DFT results

Task: estimate the DFT (PBEsol) result for Co2V2O7 (cobalt pyrovanadate) (C2/c, monoclinic).
Answer: magnetic moment per atom 0.55 Bohr magnetons per atom

Task: estimate the DFT (PBEsol) result for NaAlSiS4 (I-4).
Answer: ΔE_f -0.98 eV/atom

Q: What does PBEsol+DMFT give for ZrPdGe2 (P4/nmm, tetragonal)?
A: The maximum long-time d-shell magnetic moment in the paramagnetic phase is 0.029 μ_B, the largest instantaneous d-shell moment m_inst is 0.755 μ_B and the m*/m_band is 1.018.

Task: estimate the SevenNet-l3i5 (machine-learned potential) result for orthorhombic BTO (+1.8% shear strain between [001] and [010]).
Answer: E_strained − E_unstrained 0.220 meV atom⁻¹ and τ_shear 0.288 GPa

Task: estimate the DFT (r2SCAN) result for B2PSb (R3m, rhombohedral).
Answer: lattice parameter a 3.474 Å, lattice constant c 34.07 Å, density 4.878 g/cc and average nearest-neighbor distance 2.052 Å

Task: estimate the DFT (PBEsol) result for Rb2Na2Ag2SbP (Pm).
Answer: d_avg (Ag site to first-shell neighbours) 2.420 Å

Task: estimate the r2SCAN+D3(BJ) result for C2H4Sb4 (P21/c) (+2% biaxial strain in the (010) plane).
Answer: electronic density of states near the Fermi level (within about 0.4 eV) 0.145 states/eV per atom, E_strained − E_unstrained 2.439 meV atom⁻¹ and mean in-plane normal stress in the tension-positive convention 1.068 GPa

Task: estimate the MACE-MPA-0 (machine-learned potential) result for InGaB2N4 (I-42m, tetragonal).
Answer: lowest zone-centre optic mode frequency (negative when imaginary) 182.4 1/cm